Simulation summary

## hydroxylated (101) face of α-cristobalite SiO2 with 4.9 OH nm⁻² present as single silanols, band of the symmetric C-H stretch of CH3 bonded to C (one mode per cell) at the reacting site after the step O-SiMe3* + ZnEt2 → O-ZnEt* + SiMe3Et (earlier: SiMe3(NMe2) binds at O-H and loses NMe2 as HNMe2), simulation cell of 1.6 nm²
rev-vdW-DF2 results
remark: not checked against measurements; the product may have lower forms
infrared intensity (per cell, field normal to the surface): 0.4 km/mol